First-principles data

Compound; Space group; Case; Functional; Remark; Result
Ga5N3As2; R3m; in the Ga5N3P2 lattice; r²SCAN; -; "⟨dNN⟩ 2.042 Å; mean distance between the arsenic site and the 4 closest atoms 2.297 Å"
Hf8NiPd; P4/mmm; +2% uniaxial strain along [110], other dimensions held; GGA-PBEsol; -; "mean density of states in a window of roughly ±0.2 eV centred on EF 1.028 states/eV per atom; strain energy 3.703 meV/atom; uniaxial stress σ (positive in tension) 3.434 GPa"
Sr4RhAg3; R-3m; in the Ca4RhAg3 lattice; GGA-PBEsol; -; "C33 122.5 GPa; C44 21.25 GPa; Poisson's ratio (Voigt–Reuss–Hill average) 0.352; polycrystalline longitudinal elastic wave velocity vl 3.880 km/s; isotropic aggregate VS 1.855 km/s; θD^el 219.3 K"
Cu2ZnVS4; I-42m; in the Cu2ZnSnS4 lattice; PBEsol+DMFT; -; "maximum dynamically screened moment of a d shell in the paramagnetic state 1.319 Bohr magnetons; instantaneous d-shell moment (maximum over sites) 2.088 Bohr magnetons; m*/m_band 2.392"
Hg3Be5S7Se; P3m1; ε_biax = +2.4% in the (10-10) plane; r²SCAN; -; V/N 19.2 Å³ per atom
WFe3; P4/mmm; -; BEEF-vdW; -; "mean density of states in a window of roughly ±0.2 eV centred on EF 0.717 states/eV per atom; average electron speed at the Fermi level 3.158 10⁵ m/s; spin polarisation in the vicinity of the Fermi level 19.78 %; maximum spin magnetic moment on a single atom 2.594 Bohr magnetons"
Sr3MnN3; P63/m; -; GGA-PBEsol; -; "mean density of states in a window of roughly ±0.4 eV centred on EF 0.468 states/eV per atom; spin polarisation in the vicinity of the Fermi level 54.23 %; maximum spin magnetic moment on a single atom 0.990 Bohr magnetons"
ordered Hg0.6Mg0.4Te; R-3m; -; HSE; -; theoretical band gap Eg 0.00 eV
Ag2SnP2; P-3m1; -; PET-MAD-S 1.6 (machine-learned potential); -; V/N 19.6 Å³ per atom
CaBSbO5; P3_121; -; HSE; -; theoretical minimum vertical band gap 3.184 eV
Ta3WSi2C6; P3m1; -; r2SCAN+rVV10; doubtful: it includes the strain energy of another functional's geometry; ΔEf 0.06 eV per atom
TiVIr6; P-6m2; -; r²SCAN; -; "mean density of states in a window of roughly ±0.2 eV centred on EF 0.530 states/eV per atom; modulus of rigidity (Hill average) 187.4 GPa; Young's modulus (Voigt–Reuss–Hill average) 472.9 GPa; C11 609.5 GPa; C12 191.3 GPa; C13 182.3 GPa"
PtIr4Al5; P4/m; -; BLYP; doubtful: it includes the strain energy of another functional's geometry; ΔEf -0.95 eV per atom
TaPtS4; P2/m; at p = 1 GPa; v2-sregTM; -; mean density of states in a window of roughly ±0.2 eV centred on EF 0.546 states/eV per atom
ScAg2GaS4; C2; C2 ordered phase; GGA-PBEsol; -; electron effective mass 0.32 mₑ
In4PAsSb2; Aem2; at 1 GPa; MACE-MPA-0 (machine-learned potential); -; V/N 31.1 Å³ per atom
ordered Hf0.5Zr0.5VS2Se2; C2/m; -; rev-vdW-DF2; -; net magnetic moment μ 0.18 μB/atom
FeCo2Ni; P4/mmm; in the WCo2Ni lattice; MS1; -; theoretical band gap Eg 0.00 eV
C14H8S2; P21/c; on the lattice of C14H8Se2; HSE06+D3(BJ); -; K0 7 GPa
NiZrO3; R-3; -; SevenNet-0 (machine-learned potential); -; "modulus of rigidity (Hill average) 56.49 GPa; Young's modulus (Voigt–Reuss–Hill average) 148.9 GPa; Poisson's ratio (Voigt–Reuss–Hill average) 0.318; polycrystalline longitudinal elastic wave velocity vl 6.155 km/s; isotropic aggregate VS 3.181 km/s; θD^el 466.1 K"
Mn2Pd3Al; P4mm; NM calculation; DFT-LDA; doubtful: it includes the strain energy of another functional's geometry; ΔE vs. FM start 314.8 meV per Mn atom
FeCo4Pd2Pt3; Pmm2; at p = 10 GPa; vdW-DF2; -; "mean density of states in a window of roughly ±0.2 eV centred on EF 1.037 states/eV per atom; spin polarisation in the vicinity of the Fermi level -58.17 %; maximum spin magnetic moment on a single atom 2.753 Bohr magnetons"
Al2BN2As; P3m1; -; r²SCAN; -; "ρ_calc 3.759 g/cm3; ⟨dNN⟩ 1.840 Å; lattice parameter a 3.046 Å; cell parameter along the c axis 18.44 Å; average distance from the As site to its first coordination shell 1.982 Å"
UCu2P2O10; C2/m; ε_biax = +3% in the (010) plane; BEEF-vdW; -; maximum spin magnetic moment on a single atom 0.614 Bohr magnetons